Computed values

Task: estimate the r²SCAN result for Ni2Si3 (P-4c2).
Answer: formation energy -0.11 eV per atom

Q: What does BEEF-vdW give for substitutional nickel on the cobalt site (NiCo) in CoRu5NbTa (P4/mmm) (1/4 substitution) (remark: doubtful: it includes the strain energy of another functional's geometry)?
A: The substitution energy is -0.31 eV.

Task: estimate the r²SCAN result for a neutral Cu interstitial in Na3TeH (Pm-3m) (40-atom cell).
Answer: calculated widest gap near the Fermi level 2.511 eV and calculated gap between filled and empty levels 0.000 eV

Task: estimate the GAM result for substitutional molybdenum on the tungsten site (MoW) in WCrN2 (Cm) (1/8 substitution) (remark: doubtful: it includes the strain energy of another functional's geometry).
Answer: substitution energy -0.35 eV